At the r2SCAN level, an O atom (bonded to 3 In and 1 Zn; 3.50 Å from the defect) (the higher in shift of 2 such) at an O vacancy (charge 0; the missing O was bonded to 2 In and 1 Ga; nearest metals Ga at 1.6 Å, In at 1.7 Å, In at 2.2 Å, Zn at 3.8 Å and In at 3.9 Å) in amorphous InGaZnO_x (In/Ga/Zn molar ratio 2/1/1) (remark: not checked against measurements; a learned potential made the glass; with the core hole its sign may differ) shows an O 1s binding energy shift without final-state effects, relative to the O average in the defect-free film of 0.18 eV and a change in the atom's initial-state O 1s binding energy on introducing the defect of -0.06 eV.
According to r2SCAN, an O atom (neighbours Ga at 1.78 Å (which has 4 O), Ga at 1.89 Å (4 O), Zn at 1.93 Å (4 O); 3.51 Å from the defect) at an O vacancy holding one H (charge -1; as H on metal; the missing O was bonded to 2 In and 1 Zn; nearest metals In at 1.6 Å, In at 1.8 Å, Zn at 2.2 Å, Zn at 2.6 Å and In at 3.4 Å) in amorphous InGaZnO4 of low density (5.24 g/cm³) (remark: not checked against measurements; a learned potential made the glass; metals trap two of the electrons, and in HSE06 such forms are almost never as stable as charge +1; without the cell's charged background, about 0.2 eV higher per unit of positive charge; with the core hole its sign may differ) has an O 1s binding energy shift without final-state effects, relative to the O average in the defect-free film of -0.41 eV and a change in the atom's initial-state O 1s binding energy on introducing the defect of -0.69 eV.
At the r2SCAN level, an O atom (neighbours Zn at 1.95 Å (which has 4 O), In at 2.06 Å (5 O), In at 2.13 Å (6 O)) in a-InZnO (In:Zn = 5:1) (defect-free, quenched sample 2) (remark: not checked against measurements; a learned potential made the glass) shows an O 1s binding energy shift without final-state effects, relative to the O average in the defect-free film of -0.65 eV.
At the r2SCAN level, an O atom (bonded to 1 Ga and 3 Zn; 2.82 Å from the defect) at an O vacancy holding one H (charge +1; as H on metal; the missing O was bonded to 2 Ga and 1 Zn; nearest metals Ga at 1.7 Å, Ga at 1.9 Å, Zn at 2.0 Å, In at 3.2 Å and Zn at 3.4 Å) in amorphous InGaZnO_x (In/Ga/Zn molar ratio 1/1/2) (remark: not checked against measurements; a learned potential made the glass; without the cell's charged background, about 0.2 eV higher per unit of positive charge; with the core hole its sign may differ) shows an O 1s binding energy shift without final-state effects, relative to the O average in the defect-free film of 0.31 eV and a change in the atom's initial-state O 1s binding energy on introducing the defect of 0.39 eV.
At the r2SCAN level, an O atom (bonded to 4 Zn; 3.30 Å from the defect) at an O vacancy holding one H (charge +1; as H on metal; the missing O was bonded to 2 Ga and 1 Zn; nearest metals Ga at 1.7 Å, Zn at 2.9 Å, Ga at 3.0 Å, Zn at 3.4 Å and Zn at 3.4 Å) in a-GaZnO (Ga:Zn = 1:2) (remark: not checked against measurements; a learned potential made the glass; without the cell's charged background, about 0.2 eV higher per unit of positive charge; with the core hole its sign may differ) shows an O 1s binding energy shift without final-state effects, relative to the O average in the defect-free film of 0.01 eV and a change in the atom's initial-state O 1s binding energy on introducing the defect of -0.10 eV.
At the r2SCAN level, an O atom (bonded to 2 In and 1 Zn; to 2 In and 2 Zn without the defect; 1.91 Å from the defect) at an O vacancy holding two H (charge +2; as one H on metal and a hydroxyl; the missing O was bonded to 3 In; nearest metals In at 2.1 Å, In at 2.2 Å, In at 2.9 Å, Zn at 3.5 Å and In at 3.6 Å) in a-InZnO (In:Zn = 1:5) (remark: not checked against measurements; a learned potential made the glass; without the cell's charged background, about 0.2 eV higher per unit of positive charge; with the core hole its sign may differ) shows an O 1s binding energy shift without final-state effects, relative to the O average in the defect-free film of 0.00 eV and a change in the atom's initial-state O 1s binding energy on introducing the defect of 0.03 eV.
At the r2SCAN level, an O atom (neighbours Zn at 1.96 Å (which has 4 O), In at 2.12 Å (5 O), In at 2.13 Å (5 O), In at 2.23 Å (5 O); 3.53 Å from the defect) at an O vacancy (charge +2; the missing O was bonded to 4 In; nearest metals In at 1.8 Å, In at 2.3 Å, In at 2.7 Å, In at 2.7 Å and In at 3.4 Å) in a-InZnO (In:Zn = 1:1) (remark: not checked against measurements; a learned potential made the glass; the structure isn't a minimum in HSE06; includes a lasting rearrangement of the glass; without the cell's charged background, about 0.2 eV higher per unit of positive charge; with the core hole its sign may differ) shows an O 1s binding energy shift without final-state effects, relative to the O average in the defect-free film of 0.37 eV and a change in the atom's initial-state O 1s binding energy on introducing the defect of -0.46 eV.
According to r2SCAN, an O atom (bonded to 1 Ga and 2 Zn; 3.37 Å from the defect) at an O vacancy (charge 0; the missing O was bonded to 1 In and 2 Ga; nearest metals Ga at 1.4 Å, In at 1.7 Å, Ga at 2.9 Å, Zn at 3.3 Å and Ga at 3.4 Å) in amorphous InGaZnO_x (In/Ga/Zn molar ratio 1/2/1) (remark: not checked against measurements; a learned potential made the glass; with the core hole its sign may differ) has an O 1s binding energy shift without final-state effects, relative to the O average in the defect-free film of -0.07 eV and a change in the atom's initial-state O 1s binding energy on introducing the defect of 0.22 eV.
At the r2SCAN level, an O atom (bonded to 2 In and 1 Ga; 3.07 Å from the defect) at an O vacancy holding one H (charge +1; as H on metal; the missing O was bonded to 2 In, 1 Ga and 1 Zn; nearest metals Ga at 1.9 Å, Zn at 2.5 Å, In at 2.7 Å, In at 3.1 Å and In at 3.6 Å) in amorphous InGaZnO_x (In/Ga/Zn molar ratio 3/2/1) (remark: not checked against measurements; a learned potential made the glass; without the cell's charged background, about 0.2 eV higher per unit of positive charge; with the core hole its sign may differ) shows an O 1s binding energy shift without final-state effects, relative to the O average in the defect-free film of 0.32 eV and a change in the atom's initial-state O 1s binding energy on introducing the defect of 0.18 eV.
At the r2SCAN level, an O atom (bonded to 1 Ga and 3 Zn; 3.17 Å from the defect) at interstitial H (charge -1; as H on metal; nearest metals Zn at 1.6 Å, Zn at 1.7 Å, Zn at 2.2 Å, Zn at 2.8 Å and Zn at 3.2 Å) in amorphous Ga-Zn oxide (Ga:Zn = 1:5) (remark: not checked against measurements; a learned potential made the glass; usually not the lowest form at this charge; includes a lasting rearrangement of the glass; without the cell's charged background, about 0.2 eV higher per unit of positive charge; with the core hole its sign may differ) shows an O 1s binding energy shift without final-state effects, relative to the O average in the defect-free film of 0.50 eV and a change in the atom's initial-state O 1s binding energy on introducing the defect of 0.01 eV.
At the r2SCAN level, an O atom (bonded to 3 In and 1 Zn; 2.53 Å from the defect) at an O vacancy (charge +2; the missing O was bonded to 3 In and 1 Zn; nearest metals Zn at 2.1 Å, In at 2.4 Å, In at 2.7 Å, In at 2.8 Å and Ga at 3.2 Å) in amorphous InGaZnO_x (In/Ga/Zn molar ratio 4/1/1) (remark: not checked against measurements; a learned potential made the glass; includes a lasting rearrangement of the glass; without the cell's charged background, about 0.2 eV higher per unit of positive charge; with the core hole its sign may differ) shows an O 1s binding energy shift without final-state effects, relative to the O average in the defect-free film of 0.35 eV and a change in the atom's initial-state O 1s binding energy on introducing the defect of 0.47 eV.
At the PBEsol on r²SCAN geometries level, the model's only O atom bonded to one Hf and one Zr in the orthorhombic Hf0.5Zr0.5O2 in a stack of orthorhombic Hf0.5Zr0.5O2 between W(001) electrodes (remark: atoms' shifts narrowly missed their lab check; one small model of the interface; the shift's zero is unsure by a few tenths of an eV) shows an initial-state O 1s binding-energy shift (relative to the mean line 3 to 5.5 Å from the metal in the orthorhombic Hf0.5Zr0.5O2) of -0.96 eV.
At the r2SCAN level, an O atom (bonded to 2 Ga and 1 Zn; 3.40 Å from the defect) at interstitial H (charge -1; as H on metal; nearest metals Zn at 1.8 Å, In at 1.9 Å, In at 2.8 Å, Zn at 3.1 Å and Ga at 3.3 Å) in amorphous InGaZnO_x (In/Ga/Zn molar ratio 3/1/2) (remark: not checked against measurements; a learned potential made the glass; usually not the lowest form at this charge; without the cell's charged background, about 0.2 eV higher per unit of positive charge; with the core hole its sign may differ) shows an O 1s binding energy shift without final-state effects, relative to the O average in the defect-free film of 0.14 eV and a change in the atom's initial-state O 1s binding energy on introducing the defect of 0.03 eV.
According to r2SCAN, an O atom (bonded to 1 In and 3 Zn; 1.82 Å from the defect) at an O vacancy (charge +2; the missing O was bonded to 2 In and 2 Zn; nearest metals In at 1.6 Å, Zn at 2.8 Å, In at 2.8 Å, Zn at 3.2 Å and Zn at 3.2 Å) in a-InZnO (In:Zn = 1:3) (remark: not checked against measurements; a learned potential made the glass; includes a lasting rearrangement of the glass; without the cell's charged background, about 0.2 eV higher per unit of positive charge; with the core hole its sign may differ) has an O 1s binding energy shift without final-state effects, relative to the O average in the defect-free film of 0.46 eV and a change in the atom's initial-state O 1s binding energy on introducing the defect of 0.39 eV.
At the r2SCAN level, an O atom (bonded to 1 In and 2 Ga; 3.30 Å from the defect) at an O vacancy holding one H (charge +1; as H on metal; the missing O was bonded to 2 Ga and 1 Zn; nearest metals Ga at 1.7 Å, Zn at 1.9 Å, Ga at 2.1 Å, Ga at 2.9 Å and In at 3.5 Å) in amorphous InGaZnO_x (In/Ga/Zn molar ratio 1/3/2) (remark: not checked against measurements; a learned potential made the glass; without the cell's charged background, about 0.2 eV higher per unit of positive charge; with the core hole its sign may differ) shows an O 1s binding energy shift without final-state effects, relative to the O average in the defect-free film of -0.26 eV and a change in the atom's initial-state O 1s binding energy on introducing the defect of -0.18 eV.
According to r2SCAN, an O atom (bonded to 3 Ga; 1.84 Å from the defect) at interstitial H (charge -1; as a hydroxyl; nearest metals Ga at 2.6 Å, Ga at 2.6 Å, In at 2.8 Å, Ga at 3.1 Å and Ga at 3.1 Å) in a-InGaO (In:Ga = 1:5) (remark: not checked against measurements; a learned potential made the glass; metals trap two of the electrons, and in HSE06 such forms are almost never as stable as charge +1; without the cell's charged background, about 0.2 eV higher per unit of positive charge; with the core hole its sign may differ) has an O 1s binding energy shift without final-state effects, relative to the O average in the defect-free film of 0.55 eV and a change in the atom's initial-state O 1s binding energy on introducing the defect of 0.35 eV.
At the r2SCAN level, an O vacancy holding one H (charge -1; with two electrons trapped on metals) in amorphous InGaZnO_x (In/Ga/Zn molar ratio 4/2/3) (remark: not checked against measurements; a learned potential made the glass; without the cell's charged background, about 0.2 eV higher per unit of positive charge; with the core hole its sign may differ; most sites may ionize in a larger cell; some sites include a lasting rearrangement of the glass; most sites are probably less stable than at charge +1) shows a ΔBE(O 1s) (initial state, with defect minus without for the same atoms, mean over O at r ≤ 4 Å from the defect, 15-site average) of -0.04 eV, an initial-state O 1s core-electron binding energy shift (ΔCEBE) from the same atoms in the defect-free host, averaged over O within 4 Å of the defect, minimum of 15 sites sampled of -0.15 eV and a maximum over 15 defect sites of the mean initial-state O 1s core-level binding-energy shift of O atoms within 4 Å of the defect, relative to the same atoms without the defect of 0.13 eV.
At the r2SCAN level, an O atom (bonded to 1 In, 1 Ga and 2 Zn; 3.76 Å from the defect) at an O vacancy (charge +2; the missing O was bonded to 1 Ga and 3 Zn; nearest metals Zn at 2.2 Å, Zn at 2.4 Å, Ga at 2.4 Å, Zn at 2.6 Å and Ga at 3.1 Å) in amorphous InGaZnO_x (In/Ga/Zn molar ratio 1/1/4) (remark: not checked against measurements; a learned potential made the glass; without the cell's charged background, about 0.2 eV higher per unit of positive charge; with the core hole its sign may differ) shows an O 1s binding energy shift without final-state effects, relative to the O average in the defect-free film of 0.34 eV and a change in the atom's initial-state O 1s binding energy on introducing the defect of 0.03 eV.
According to r2SCAN, an O atom (bonded to 1 In and 2 Ga; 3.78 Å from the defect) at interstitial H (charge -1; as a hydroxyl; nearest metals Ga at 2.5 Å, In at 2.6 Å, Ga at 2.6 Å, In at 2.8 Å and Ga at 2.9 Å) in a-InGaO (In:Ga = 1:2) (remark: not checked against measurements; a learned potential made the glass; metals trap two of the electrons, and in HSE06 such forms are almost never as stable as charge +1; includes a lasting rearrangement of the glass; without the cell's charged background, about 0.2 eV higher per unit of positive charge; with the core hole its sign may differ) has an O 1s binding energy shift without final-state effects, relative to the O average in the defect-free film of 0.23 eV and a change in the atom's initial-state O 1s binding energy on introducing the defect of -0.20 eV.
According to r2SCAN, an O atom (bonded to 1 In, 2 Ga and 1 Zn; 3.20 Å from the defect) at an O vacancy holding two H (charge +2; as one H on metal and a hydroxyl; the missing O was bonded to 3 In and 1 Ga; nearest metals Ga at 1.7 Å, In at 2.3 Å, In at 2.6 Å, In at 2.9 Å and In at 3.3 Å) in amorphous InGaZnO_x (In/Ga/Zn molar ratio 3/1/1) (remark: not checked against measurements; a learned potential made the glass; without the cell's charged background, about 0.2 eV higher per unit of positive charge; with the core hole its sign may differ) has an O 1s binding energy shift without final-state effects, relative to the O average in the defect-free film of 0.82 eV and a change in the atom's initial-state O 1s binding energy on introducing the defect of -0.12 eV.
According to r2SCAN, an O atom (bonded to 2 In and 1 Ga; 3.67 Å from the defect) at interstitial H (charge +1; as a hydroxyl; nearest metals Ga at 2.4 Å, In at 2.4 Å, Ga at 2.6 Å, Ga at 2.6 Å and In at 2.8 Å) in a-InGaO (In:Ga = 2:1) (remark: not checked against measurements; a learned potential made the glass; includes a lasting rearrangement of the glass; without the cell's charged background, about 0.2 eV higher per unit of positive charge; with the core hole its sign may differ) has an O 1s binding energy shift without final-state effects, relative to the O average in the defect-free film of 0.10 eV and a change in the atom's initial-state O 1s binding energy on introducing the defect of 0.23 eV.
At the r2SCAN level, an O atom (neighbours In at 2.09 Å (which has 6 O), In at 2.14 Å (6 O), In at 2.15 Å (5 O), Zn at 2.15 Å (5 O)) in amorphous InGaZnO_x (In/Ga/Zn molar ratio 2/2/1) (defect-free, quenched sample 2) (remark: not checked against measurements; a learned potential made the glass) shows an O 1s binding energy shift without final-state effects, relative to the O average in the defect-free film of 0.16 eV.
At the r2SCAN level, an O atom (bonded to 1 In and 2 Zn; 3.72 Å from the defect) at interstitial H (charge -1; as a hydroxyl; nearest metals Zn at 2.4 Å, Zn at 2.6 Å, In at 2.7 Å, In at 2.7 Å and Zn at 2.8 Å) in amorphous InGaZnO_x (In/Ga/Zn molar ratio 2/1/3) (remark: not checked against measurements; a learned potential made the glass; it may ionize in a larger cell; metals trap two of the electrons, and in HSE06 such forms are almost never as stable as charge +1; includes a lasting rearrangement of the glass; without the cell's charged background, about 0.2 eV higher per unit of positive charge; with the core hole its sign may differ) shows an O 1s binding energy shift without final-state effects, relative to the O average in the defect-free film of -0.85 eV and a change in the atom's initial-state O 1s binding energy on introducing the defect of -0.01 eV.
At the r2SCAN level, an O atom (bonded to 3 Ga; 2.73 Å from the defect) at an O vacancy holding two H (charge +2; as one H on metal and a hydroxyl; the missing O was bonded to 3 Ga; nearest metals Ga at 1.8 Å, Ga at 1.9 Å, Ga at 2.4 Å, Ga at 3.1 Å and Ga at 3.5 Å) in Ga₂O₃ (amorphous) (remark: not checked against measurements; a learned potential made the glass; without the cell's charged background, about 0.2 eV higher per unit of positive charge; with the core hole its sign may differ) shows an O 1s binding energy shift without final-state effects, relative to the O average in the defect-free film of -0.10 eV and a change in the atom's initial-state O 1s binding energy on introducing the defect of 0.06 eV.